DFT results

## PtIrCo4Ti2 [P4/mmm], superlattice with 1/1 periodicity
WC results
density of states within about 0.4 eV of the Fermi level: 1.076 states/eV per atom

## AlHfTi6 [P-6m2], superlattice with 1/1 periodicity
AM05 results
density of states within about 0.4 eV of the Fermi level: 1.149 states/eV per atom

## Ti2ZrHfGe8 [Pmm2], superlattice with 2/2 periodicity
PBEsol results
remark: doubtful: the k-mesh, or the interpolation on it, may be too coarse
density of states within about 0.4 eV of the Fermi level: 0.338 states/eV per atom

## W3Mo3Ge2 [R-3], superlattice with 2/2 periodicity
PBEsol results
density of states within about 0.4 eV of the Fermi level: 0.468 states/eV per atom

## RhNiTa2 [P2/m], superlattice with 4/4 periodicity
r2SCAN results
density of states within about 0.4 eV of the Fermi level: 0.893 states/eV per atom

## CuAl2-type NiTa2 [I4/mcm]
PBEsol results
density of states within about 0.4 eV of the Fermi level: 0.918 states/eV per atom

## RuN2 [Pnnm]
HSEsol results
density of states within about 0.4 eV of the Fermi level: 0.242 states/eV per atom

## IrPtSi2 [P21/c], 2 + 2 superlattice
HSE06 results
density of states within about 0.4 eV of the Fermi level: 0.118 states/eV per atom

## PtNb [Pmma]
PBEsol results
density of states within about 0.4 eV of the Fermi level: 0.802 states/eV per atom

## AgFeY2 [P4/mmm]
MVS results
density of states within about 0.4 eV of the Fermi level: 0.993 states/eV per atom
spin polarisation near the Fermi level: -36.14 %
largest spin moment on one atom: 2.502 μB

## HfPdRuCu [P4/mmm], 1 + 1 superlattice
WC results
density of states within about 0.4 eV of the Fermi level: 0.596 states/eV per atom

## Ir4CoPtNi2 [P-4m2], 2 + 2 superlattice
MS1 results
density of states within about 0.4 eV of the Fermi level: 1.131 states/eV per atom

## NiCoPt4 [P4/mmm], superlattice with 1/1 periodicity
TASK results
density of states within about 0.4 eV of the Fermi level: 0.900 states/eV per atom
spin polarisation near the Fermi level: -60.63 %
largest spin moment on one atom: 2.288 μB

## GaPdNiSrSi [P4/nmm], superlattice with 1/1 periodicity
WC results
density of states within about 0.4 eV of the Fermi level: 0.569 states/eV per atom

## CoVS3 [P21/m]
PBEsol results
density of states within about 0.4 eV of the Fermi level: 0.523 states/eV per atom

## VB [Pnma]
PBEsol results
density of states within about 0.4 eV of the Fermi level: 0.303 states/eV per atom

## NbSe2 [R-3m]
rVV10 results
density of states within about 0.4 eV of the Fermi level: 0.568 states/eV per atom

## GaAl [C2/m], superlattice with 2/2 periodicity
r2SCAN+D3(BJ) results
density of states within about 0.4 eV of the Fermi level: 0.348 states/eV per atom

## PdNiCaGeSi [P4/nmm], superlattice with 1/1 periodicity
HISS results
density of states within about 0.4 eV of the Fermi level: 0.369 states/eV per atom

## δ′-NbN
HSE06 results
density of states within about 0.4 eV of the Fermi level: 0.146 states/eV per atom

## AuCuPtTi [I-4m2]
OFR2 results
density of states within about 0.4 eV of the Fermi level: 0.664 states/eV per atom
spin polarisation near the Fermi level: 18.91 %
largest spin moment on one atom: 0.334 μB

## RhCrNb2 [P4/mmm]
r2SCAN-L results
density of states within about 0.4 eV of the Fermi level: 0.809 states/eV per atom

## NiMnSeS [Pmm2], superlattice with 1/1 periodicity
rev-vdW-DF2 results
density of states within about 0.4 eV of the Fermi level: 0.701 states/eV per atom

## Sc6SiGeS4 [Pmmm], superlattice with 1/1 periodicity
PBEsol results
density of states within about 0.4 eV of the Fermi level: 0.323 states/eV per atom

## CsCl-type WTa
r2SCAN results
density of states within about 0.4 eV of the Fermi level: 0.742 states/eV per atom

## RhIrGe2 [Pmc21], superlattice with 1/1 periodicity
HSE06 results
remark: doubtful: it relaxed to a cell whose proportions differ from the given one's by over 8%
density of states within about 0.4 eV of the Fermi level: 0.254 states/eV per atom

## Cu2Ni3Co3 [Pmm2], superlattice with 1/1 periodicity
PBEsol results
density of states within about 0.4 eV of the Fermi level: 1.150 states/eV per atom
spin polarisation near the Fermi level: -66.03 %
largest spin moment on one atom: 1.647 μB

## AuPdLi [P-4m2], superlattice with 2/2 periodicity
MS0 results
density of states within about 0.4 eV of the Fermi level: 0.412 states/eV per atom

## BaSrCa2Ag2 [C2/m], 2 + 2 superlattice
optPBE-vdW results
density of states within about 0.4 eV of the Fermi level: 0.930 states/eV per atom

## NiPt2PdSi2 [P3m1]
r2SCAN results
density of states within about 0.4 eV of the Fermi level: 0.296 states/eV per atom

## Hf2Sn [I4/mmm]
WC results
density of states within about 0.4 eV of the Fermi level: 0.638 states/eV per atom

## rock salt HgSe [Fm-3m]
SCAN results
density of states within about 0.4 eV of the Fermi level: 0.447 states/eV per atom